Formula & Symmetry & Case & Method & Result \\
\hline
SrTi$_8$S$_{16}$ & P-3m1, trigonal & - & r2SCAN+rVV10 & Drude plasma frequency 2.06 eV; rms electron group velocity at E$_F$ 2.75 ×10⁵ m/s; resistivity–mean free path product (ρλ) 33.3 ×10⁻¹⁶ Ω m²; minimum plasma energy ħω_p 0.07 eV; highest plasma frequency ω$_p$ in any direction 2.52 eV; figure of merit ρλ along the optimal transport axis 22.2 ×10⁻¹⁶ Ω m² \\
Co$_3$PdAl$_4$ & P4/mmm, tetragonal & - & r²SCAN & V$_{zz}$(Pd) 1.41 ×10²¹ V/m²; Pd quadrupolar asymmetry parameter η$_Q$ 0.82; unsigned quadrupole coupling constant (QCC) of Pd 22.6 MHz; position of the highest-frequency peak in the palladium NQR spectrum 6.14 MHz \\
SnTeSe$_4$ & C2/m, monoclinic & - & r2SCAN+rVV10 & average Bader charge of Sn 1.34 e; average Bader charge of Te 0.90 e; average Bader charge of Se -0.56 e \\
La2Co3Sn5 & Ibam & 119Sn Mössbauer spectrum & r²SCAN & mean isomer shift δ with respect to CaSnO$_3$ or SnO$_2$ 1.90 mm/s \\